DFT results

GeSi$_6$C$_7$ [R3m] was studied in DFT (PBEsol), where its enthalpy of formation equals -0.17 eV per atom.
Within SG4, InSeF [C2/m] is found to have an average ε$_∞$ of 5.487 and a directionally averaged long-wavelength refractive index of 2.342.
Cu$_2$ZnO$_4$ [I4$_1$/amd] was studied in DFT (r2SCAN), where its lowest q = 0 optical phonon frequency ν$_{opt}$ (minus sign if imaginary) equals 89.34 cm-1, its mean κ$_{lat}$ (T = 300 K) equals 23.43 W/(m·K), its 300 K lattice thermal conductivity (LTC) transverse to the c axis equals 32.01 W/(m·K), its lattice thermal conductivity parallel to c (300 K) equals 6.276 W/(m·K) and its directionally averaged lattice thermal conductivity at 300 K without isotope scattering equals 24.33 W/(m·K).
Within DFT (PBEsol), Pb$_2$C [I$\bar{4}$m2] is found to have a lowest q = 0 optical phonon frequency ν$_{opt}$ (minus sign if imaginary) of 25.82 cm-1.
Within DFT (LDA), ZrIrPdAl [F$\bar{4}$3m] is found to have a density of electronic states g(E) within roughly 0.2 eV on either side of the Fermi level of 0.559 states/eV per atom and a ⟨v$_F$⟩ of 4.454 10⁵ m/s.
Within DFT (r2SCAN), K$_4$GaBr$_5$ [I4] ((001) biaxial strain, ε$_∥$ = +3%, ε$_⊥$ = 0) is found to have a strain energy per atom of 7.283 meV per atom and an average in-plane stress (tensile positive) of 1.007 GPa.
CoNi$_5$ [P4/mmm] was studied in DFT (PBEsol), where its volume equals 10.4 Å3/atom.
Within MS1, CaNiO$_2$ [Cmcm] is found to have a calculated direct gap E$_g$,dir of 1.077 eV.
Sc$_2$Ti$_4$C$_3$ [C2/m] was studied in DFT (PBEsol), where its lowest q = 0 optical phonon frequency ν$_{opt}$ (minus sign if imaginary) equals 172.4 cm-1.
Within hybrid DFT (HSE06), ScYIr$_4$ [F$\bar{4}$3m] is found to have a calculated band gap of 0.00 eV.
Within DFT (r2SCAN), AgIn$_3$Ga$_2$S$_4$Se$_4$ [P$\bar{4}$] is found to have an enthalpy of formation of -0.68 eV per atom.
Cu$_2$ZnHfS$_4$ [I$\bar{4}$2m] (biaxial ε$_∥$ = +0.8%, (001) plane) was studied in PBEsol+U, where its strain energy per atom equals 0.552 meV per atom and its average in-plane stress (tensile positive) equals 0.634 GPa.
Within r2SCAN+SOC, CoCu$_2$Pd$_2$ [P3m1] (pressure: 16 GPa) is found to have a density of electronic states g(E) within roughly 0.2 eV on either side of the Fermi level of 0.624 states/eV per atom, a largest on-site spin moment of 2.061 μB and a maximum absolute local orbital moment of 0.065 μB.
Within DFT (PBEsol), InBiS3 [Pnma] is found to have an enthalpy of formation of -0.51 eV per atom.
In$_2$TeS [Pmn2$_1$] (under uniaxial strain of -1.2% in the [001] direction) was studied in PET-OMAD-S (machine-learned potential), where its strain energy per atom equals 1.068 meV per atom and its σ$_{uniaxial}$ (tensile > 0) equals -1.002 GPa.
ZrNbAl$_6$ [Cmmm] was studied in DFT (LDA), where its enthalpy of formation equals -0.46 eV per atom.
WCdCa<sub>2</sub>O<sub>6</sub> [R3, no. 146] was studied in DFT (PBEsol), where its calculated band gap equals 3.15 eV.
Within SCAN, W$_3$Rh [Pm$\bar{3}$m] (lattice fixed to that of W$_3$Ag) is found to have a density of electronic states g(E) within roughly 0.2 eV on either side of the Fermi level of 0.916 states/eV per atom and a ⟨v$_F$⟩ of 5.960 10⁵ m/s.
Ga$_5$AsSb$_4$ [I$\bar{4}$m2] was studied in DFT (PBEsol), where its volume equals 27.3 Å3/atom.
HfTiPd$_6$Zn$_4$ [I4/mmm] was studied in DFT (r2SCAN) (remark: doubtful: the cell and its end members may not have kept one structure), where its TiPd$_3$Zn$_2$–HfPd$_3$Zn$_2$ mixing energy (P4/mmm endmembers as reference) equals 6.957 meV per atom.
Within hybrid DFT (HSE06), ScRhCuMg [F$\bar{4}$3m] is found to have a density of electronic states g(E) within roughly 0.2 eV on either side of the Fermi level of 0.508 states/eV per atom, a ⟨v$_F$⟩ of 5.823 10⁵ m/s, a VRH shear modulus G of 33.67 GPa, an E$_{Hill}$ of 91.31 GPa, a C$_{11}$ of 133.2 GPa and a C$_{12}$ of 92.01 GPa.
Within hybrid DFT (HSE06), ZrRuAuZn [Pmmm] is found to have a density of electronic states g(E) within roughly 0.2 eV on either side of the Fermi level of 0.361 states/eV per atom and a ⟨v$_F$⟩ of 5.535 10⁵ m/s.
Within PET-MAD-S 1.6 (machine-learned potential), W$_2$Ga [Fmmm] is found to have a volume of 15.5 Å3/atom.
Within rSCAN, LiTaN$_2$ [R$\bar{3}$m] is found to have a volume of 10.4 Å3/atom.